Task: estimate the HSE06-D3(BJ) on r2SCAN+rVV10 geometries result for a parallel bilayer of MoSi2N4 sliding from AbBcBbA BcCaCcB to AbBcBbA CaAbAaC stacking (at +4% biaxial strain, sites lettered from the bottom, anions in capitals) (remark: not checked against measurements).
Answer: change in the electrostatic potential rise from the vacuum below to the vacuum above -389.8 mV and out-of-plane 2D switchable polarisation (magnitude of ΔP_z/2) 1.726 pC/m

Q: What does HSE06-D3(BJ) on r2SCAN+rVV10 geometries give for a bilayer of GaSe-type GaInS2 (S-Ga-In-S from the bottom) sliding from AbbA BaaB to AbbA CbbC stacking (sites lettered from the bottom, anions in capitals) (remark: not checked against measurements)?
A: The change in the electrostatic potential rise from the vacuum below to the vacuum above is -1.2 mV and the out-of-plane 2D switchable polarisation (magnitude of ΔP_z/2) is 0.005 pC/m.

Task: estimate the r2SCAN+rVV10 result for parallel bilayer GaSe-type InS, AbbA BccB to AbbA CaaC sliding pathway (registry given bottom first, anions in caps) (remark: not checked against measurements).
Answer: change in the electrostatic potential rise from the vacuum below to the vacuum above -34.3 mV, out-of-plane 2D switchable polarisation (magnitude of ΔP_z/2) 0.152 pC/m, interlayer BE 15.12 meV Å⁻², sliding barrier ΔE 19.38 meV per unit cell, barrier height per unit area along the sliding path 1.505 meV Å⁻² and maximum lateral force per unit area during interlayer sliding 341 MPa